| Compound | System | Method | Remark | Result |
|---|---|---|---|---|
| wurtzite GaN with Sr on 12.5% of the cation sites and Sn on 12.5% of the cation sites | stress-free, one quasi-random Ga36Sr6Sn6N48 cell, single domain | r2SCAN+rVV10 | the gap is narrow, which makes responses unsure | clamped-ion piezoelectric constant e33 -0.75 C/m²; internal-strain part of the piezoelectric constant e33 1.53 C/m²; clamped-ion elastic constant C33 375 GPa |
| clean W(110) surface | reaction HfCl4 → HfCl3* + Cl* at a full inhibitor layer of hexanethiol (bound by HexSH → C6H13S* + ½ H2; 6.1 per nm²), less one molecule per cell,, 1.48 nm² periodic slab, gas held at 10 Pa | transition-state theory on rev-vdW-DF2//r2SCAN+rVV10 | not checked against measurements; from a constrained structure, not a true saddle; the inhibitors move aside, over an unknown barrier; the reference layer relaxed to a lower form; the top may be a constrained point on the way into the layer; with estimated vibrations | log10 of the net rate per site in s⁻¹, ignoring competing reactions (150 °C) -17.3; log10 of the net rate per site in s⁻¹, ignoring competing reactions (250 °C) -14.1; log10 of the net rate per site in s⁻¹, ignoring competing reactions (350 °C) -11.9 |
| wurtzite AlN with Gd on 33.3% of the cation sites | (0001) film at +2% biaxial strain, one quasi-random Al32Gd16N48 cell, uniform polarization reversal through the layered hexagonal structure | r2SCAN+rVV10 | 4f levels left out | volume per cation site (at the transition state) 24.75 Å³; c/a ratio (at the transition state) 1.433; theoretical band gap (at the transition state) 1.71 eV |
| the gas-phase dissociation MoOCl(NEtMe)⁻ → MoOCl⁻ + NEtMe | - | ωB97M-V//ωB97X-D3(BJ) | not checked against measurements; a ground state's spin is unsure | dissociation energy at 0 K 3.20 eV |
| clean Ru(0001) surface | reaction [CH3O3S]* + Ru(EtCp)2 → EtCp* + [CH3O3S]Ru(EtCp)* (Ru(EtCp)2 = bis(ethylcyclopentadienyl)ruthenium) at a full inhibitor layer of methanesulfonic acid (bound by MeSO3H → CH3SO3* + ½ H2; 5.7 per nm²), 1.57 nm² periodic slab, gas held at 10 Pa | transition-state theory on r2SCAN+rVV10 | not checked against measurements; a surface atom is drawn up, over an unknown barrier; an inhibitor lifts off the surface, over an unknown barrier; from a constrained structure, not a true saddle; includes a rearrangement of the surface; the final products' energy is unknown; with estimated vibrations | log10 of the net rate per site in s⁻¹, ignoring competing reactions (150 °C) -84.6; log10 of the net rate per site in s⁻¹, ignoring competing reactions (250 °C) -68.8; log10 of the net rate per site in s⁻¹, ignoring competing reactions (350 °C) -57.9 |
| otherwise clean Si(001)-2×1, with one Sb atom just under the site | reaction Cl* + H* → HCl(g) (recombinative desorption) at the two atoms of one dimer (Si-Cl and Si-H), 2.36 nm² cell | HSE06-D3(BJ)//r2SCAN+rVV10 | not checked against measurements; its electronic state is in doubt | reaction energy (to the separated products) 2.92 eV |
| Mo(110), with half a layer of O in threefold hollows (2×1) | C atom (bonded to 3 H and C; one of 2 alike) of intact adsorbed ZnEt2, coverage 0.89 per nm² | RPBE ΔSCF on r2SCAN+rVV10 geometries | its lab check passed, but had no case like this; at best metastable, as a reacted form is lower | core-level C 1s binding energy (from the Fermi level, calibrated to one measured line) 283.90 eV |
| clean Cu(111) surface | reaction [CH3O3S]* + Ru(tmm)(CO)3 → [CH3O3S]Ru(tmm)(CO)2* + CO (Ru(tmm)(CO)3 = tricarbonyl(trimethylenemethane)ruthenium) at a full inhibitor layer of methanesulfonic acid (bound by MeSO3H → CH3SO3* + ½ H2; 5.4 per nm²), 1.48 nm² periodic slab, gas held at 10 Pa | transition-state theory on r2SCAN+rVV10 | not checked against measurements; the reference layer relaxed to a lower form; with estimated vibrations | Arrhenius activation energy of desorption of the gaseous product (250 °C) 0.23 eV; log10 of the prefactor of desorption of the gaseous product in s⁻¹ (250 °C) 14.0; log10 of the rate constant of desorption of the gaseous product in s⁻¹ (250 °C) 11.8 |
| perovskite-type CaTiO3 in which tin replaces 2 of the titanium atoms in 8 formula units | single SQS, zero stress, space group P21, pseudocubic axes with a ≤ b ≤ c | PBEsol | not checked against measurements | lattice constant a 3.837 Å; lattice constant b 3.840 Å; lattice constant c 3.853 Å; volume per formula unit 56.75 Å³; mean bond angle at the anions that join octahedra 151.4 degrees; largest deviation of a cell angle from 90° 1.3 degrees |
| amorphous In-Ga-Zn oxide (In:Ga:Zn = 1:3:6) | O atom (neighbours Zn at 1.98 Å (which has 4 O), Zn at 2.01 Å (3 O), Zn at 2.03 Å (4 O), In at 2.09 Å (4 O)), defect-free, quenched sample 1, 1 eV broadening, energy scale calibrated to ZnO's measured peak | LAK with a full core hole on r2SCAN geometries | not checked against measurements; a learned potential made the glass | peak cross-section of the O K-edge absorption (1st of 4 peaks) 0.88 Mb; peak cross-section of the O K-edge absorption (2nd of 4 peaks) 1.14 Mb; peak cross-section of the O K-edge absorption (3rd of 4 peaks) 0.37 Mb; peak cross-section of the O K-edge absorption (4th of 4 peaks) 0.34 Mb |
| GeH4 on an a-Al2O3 surface with an OH density of 7.2 nm⁻² | molecular adsorbate, areal density 0.90 nm⁻² | r2SCAN+rVV10 | one small patch, and a learned potential made the glass; the surface is metastable, as it has a lower form | deformation energy of the surface 0.01 eV; deformation energy of the adsorbate 0.01 eV; interaction energy of the deformed adsorbate and surface -0.42 eV; nonlocal dispersion term of the adsorption energy -0.21 eV; zero-point energy change on adsorption 0.04 eV; highest harmonic wavenumber of the adsorbate 2188 cm-1 |
| 180° wall with an (010) wall plane in the polar o-phase (Pca2_1) of HfO2 | wall model: tetragonal pattern reversed, polar layers in register (local Pbca symmetry), ε_biaxial = -1% across the polar axis | r2SCAN | not checked against measurements; a lower form on the path isn't counted | wall energy -48.8 mJ/m²; barrier for the whole wall to move one step (with oxygen crossing the cation plane) 233.6 mJ/m² |
| α-cristobalite SiO2(101) with a surface NH2 density of 4.9 nm⁻² | band of the umbrella of CH3 bonded to Si (3 modes per cell) at the reacting site after the step N-H* + SiMe3(NMe2) → N-SiMe3* + HNMe2, 1.6 nm² surface cell | rev-vdW-DF2 | not checked against measurements; one of several forms of this termination; the product may have lower forms | infrared intensity (per cell, field normal to the surface) 22 km/mol |
| β-Si3N4(0001) terminated with 6.0 NH2 and 6.0 NH groups per nm² | reaction N-Hf(NMe2)3* + NH3 + NH3 → N-Hf(NH2)(NMe2)2* + HNMe2 + NH3 (co-reactant's ligand exchange; following N-H* + Hf(NMe2)4 → N-Hf(NMe2)3* + HNMe2; the grafted Hf is bonded to one NH and one NH2 of the surface), 1.50 nm² supercell | r2SCAN+rVV10 | - | length of the new Hf-N bond in the product 2.04 Å |
| S substituting for Al at the Σ5 (310)[001] symmetric tilt grain boundary in RuAl with the CsCl structure | areal solute density 1/0.84 nm⁻² | r2SCAN | not checked against measurements | Rice-Wang change in the work of separation per solute atom (negative if embrittling) (solute at its most stable site on either fracture surface) -1.03 eV; change in the work of separation per area (solute at its most stable site on either fracture surface) -0.20 J/m²; free-surface segregation energy from a substitutional site in bulk RuAl (negative if bound) (solute at its most stable site on either fracture surface) -1.84 eV |
| non-crystalline In-Ga oxide of metal composition In:Ga = 2:1 | In atom (with a share of the trapped electrons; neighbours O at 2.10, 2.14, 2.16 and 2.32 Å; nearest metal In at 2.79 Å; 2.38 Å from the defect) at interstitial H (charge -1; as a hydroxyl; nearest metals Ga at 2.4 Å, In at 2.4 Å, Ga at 2.4 Å, In at 2.7 Å and Ga at 2.7 Å) | LAK ΔSCF on r2SCAN geometries | not checked against measurements; a learned potential made the glass; the structure isn't a minimum in HSE06; metals trap two of the electrons, and in HSE06 such forms are almost never as stable as charge +1; without the cell's charged background, about 0.2 eV higher per unit of positive charge | core-level In 3d binding-energy shift (relative to its element's mean in the defect-free film) -0.15 eV |